gaseous Nb(NMe2)4⁺, cation of: tetrakis(dimethylamido)niobium
functional: ωB97M-V//ωB97X-D3(BJ)
spin multiplicity of the lowest electronic state: 1

CF₂ adsorbed on amorphous SiO₂ (F: 4.1 nm⁻²), coverage 0.69 per nm², intact
functional: r2SCAN+rVV10
remark: not checked against measurements; one small patch, and a learned potential made the glass; the surface is metastable, as it has a lower form; at best metastable, as a reacted form is lower in r2SCAN+rVV10
binding energy to the surface (negative if bound): -0.32 eV

gaseous Mo(PH3), name: (phosphine)molybdenum
functional: ωB97X-D3(BJ)
remark: a species has a lower, rearranged form
zero-point energy: 0.698 eV
harmonic frequency of the softest vibrational mode: 171 cm^-1
highest harmonic vibrational frequency: 2473 cm^-1

sapphire (aluminum oxide), P substitutional on Al (PAl), in its lowest form at each charge
functional: hybrid DFT (HSE06)
remark: not checked against measurements
trap level Et − Ev (0/+2): 4.79 eV
shift per unit pressure of the (+2/0) defect level measured from the valence band edge, ET − EV: 29 meV/GPa
pressure derivative of the (+2/0) level depth below the conduction-band minimum: 22 meV/GPa